Simulation summary

At the RPBE level, a regular Si-O bond near the Si4O5N2/Si(001) interface (1.4 Å into the amorphous Si4O5N2 from interface 1, total charge 0, reaction: among the atoms of Si-O + H2O, a step that breaks O-H and forms Si-O and O-H) (remark: one path at one site in one model; not checked against measurements) shows an energy of the initial state relative to the neutral site alone and H2O in the gas of 0.08 eV and an energy of the final state relative to the neutral site alone and H2O in the gas of 1.42 eV.
At the HSE06 level, a Si dopant on a Se site in MgZn7Se8 (space group F-43m) (ordered alloy, 16e Wyckoff site, 4-fold Zn coordination, average bond length 2.47 Å, chemical potentials of the pure elements) (remark: not checked against measurements) shows a formation energy with Fermi level in mid gap of 4.61 eV, a most stable charge with Fermi level in mid gap of -1 e, a formation energy with Fermi level at valence band top (charge +4) of 2.31 eV, a formation energy with Fermi level at valence band top (charge +2) of 3.05 eV, a formation energy with Fermi level at valence band top (charge 0) of 4.62 eV and a formation energy with Fermi level at valence band top (charge -1) of 5.86 eV.
At the rev-vdW-DF2 level, an ordered monolayer of the phosphonic acid C8H19O3P (R-PO(OH)2 → RPO3H* + H*, R = octyl, H* on a surface anion) on clean α-Al2O3(1-102) surface (surface density 2.74 molecules per nm², 2 in each cell) (remark: not checked against measurements; protons moved, so the layer isn't quite the equation's product) shows a reaction energy per molecule (from the uncoated surface and the gas, negative if favourable) of -4.52 eV and a reaction energy per area (from the uncoated surface and the gas, negative if favourable) of -12.4 eV/nm².
According to RPBE//rev-vdW-DF2, Cl–H bond cleavage in HCl* on Si-terminated Mo3Si(110) precovered to 11.8 O per nm² (simulation cell of 1.35 nm² in the surface plane) (remark: the layer has a lower arrangement that the search missed; the surface itself rearranges; the clean surface's value is doubtful) has an energy of the transition state less that on the clean surface, both relative to the gas of 0.60 eV.
At the RPBE//rev-vdW-DF2 level, Sc(cyclo[CCHCHCHCH])CpCl adsorbed on Sc/Si-terminated ScSi(010) (axes c < a < b) (remark: the same calculation in rev-vdW-DF2 missed its lab check) shows a formation energy (against Sc(s), CH4(g), HCl(g) and H2(g)) of 8.37 eV.
At the PBEsol level, atomic hydrogen adsorbed on the (110) surface of ruthenium monoaluminide (space group Pm-3m) (surface: vicinal (5 4 -1) (no reconstruction), step-edge direction: [1-11], terrace width: 10.9 Å, coverage: 1 H per 10.3 Å of step, adsorption site: step, coordination: 1 Ru (step edge) + 1 Ru (terrace)) (remark: not checked against measurements; on a coarse k-mesh; may be a saddle) shows an energy above its best site at the step of 0.12 eV.
According to r²SCAN, an extra Ag atom in amorphous ZrSiO4 (charge -1, mean over cells' lowest sites) (remark: a learned potential made the glass) has a Bader charge of Ag of -0.04 e and a net spin moment of 0.0 μB.
At the r2SCAN-D4/SMD//B3LYP-D4 level, the hydrolysis of the Si-Si bond in Si(OH)3-SiF3 (a cluster model of silicon) in aqueous solution (associative reaction in pure water with 3 more waters included explicitly) (remark: this method missed its lab check) shows a Gibbs energy of the product complex relative to the separated reactants (25 °C) of -110.6 kJ/mol.
At the LAK on r2SCAN geometries level, an O atom (bonded to 2 In and 2 Ga; 2.39 Å from the defect) at an O vacancy holding one H (charge -1; as H on metal; the missing O was bonded to 3 In and 1 Ga; nearest metals In at 1.9 Å, Ga at 2.1 Å, In at 2.1 Å, In at 2.6 Å and In at 3.3 Å) in amorphous In-Ga oxide (In:Ga = 2:1) (remark: such values missed their lab check; a learned potential made the glass; the structure isn't a minimum in HSE06; it may ionize in a larger cell; metals trap two of the electrons, and in HSE06 such forms are almost never as stable as charge +1) shows a quadrupole coupling C_Q of ¹⁷O of 1.70 MHz.
At the rev-vdW-DF2 level, the band of the Hf-O stretch of O bonded to Hf and Mg (one mode per cell) at the reacting site after the step Mg-O-H* + Hf(NMe2)4 → Mg-O-Hf(NMe2)3* + HNMe2 (earlier: MgCp2 binds at O-H and loses Cp as CpH, then H2O replaces the grafted group's Cp with OH, releasing CpH) on α-cristobalite SiO2(101) with 4.9 single silanols per nm² (1.6 nm² cell) (remark: not checked against measurements; the product may have lower forms) shows an infrared intensity (per cell, field normal to the surface) of 240 km/mol.
At the DD-PBE0 on HSE06 geometries level, C on O's site next to Si on Hf's site in HfZrO4 (space group Pc) (polar orthorhombic phase, Hf and Zr in alternate (001) planes, charge +1, spin 1/2, on the O site with 2 Hf and 1 Zr at a mean 2.11 Å, about C1 symmetry, nucleus: Zr with 7 O at 2.09 to 2.26 Å, 3.12 Å from the atom with the most spin) (remark: the isotropic part is numerically unsure by about 3 MHz; the isotropic part lacks core polarization) shows an isotropic ⁹¹Zr hyperfine coupling a of -13.9 MHz.
At the LC-ωPBE-D3(BJ)/SMD//B3LYP-D4 level, Ge–Si bond scission in aqueous Ge(OH)3-SiH3, a molecular model of SiGe, by H2O with the aid of NH3 (3 additional explicit H₂O, etchant at 1 mol L⁻¹, associative reaction path) (remark: this method missed its lab check) shows a Gibbs energy of the product complex relative to the separated reactants (25 °C) of 15.4 kJ/mol.